Computed values

compound & space group & method & Fermi-level density of states [per eV per atom] \\
\hline
YMg6Ag4 & P-6m2 & DFT (r2SCAN) & 0.49 \\
Nb$_{6}$Ru$_{5}$Cu & Immm & DFT (r2SCAN) & 0.90 \\
SnSb & I4mm & r2SCAN+rVV10 & 0.31 \\
La$_{3}$Zn$_{2}$Ge$_{4}$ & C2/m & DFT (r2SCAN) & 0.33 \\
WMo3 & R-3m & DFT (r2SCAN) & 0.50 \\
Ca2Cu3AgSb4 & P-4m2 & DFT (r2SCAN) & 0.25 \\
RuZn$_{2}$ & I4$_{1}$/amd & DFT (r2SCAN) & 0.36 \\
PuZn2 & Fd-3m & DFT (r2SCAN) & 0.71 \\